Simulation summary

crystal; symmetry; method; result
monoclinic NaCdZr2F11; C2/m; r²SCAN; "mean Bader atomic volume of sodium 8.8 Å^3; mean Bader atomic volume of cadmium 14.3 Å^3; mean Bader atomic volume of zirconium 9.5 Å^3; mean Bader atomic volume of fluorine 16.3 Å^3"
tetragonal Fe5Rh; P4/mmm; r²SCAN; "mean Bader atomic volume of iron 11.5 Å^3; mean Bader atomic volume of rhodium 16.1 Å^3"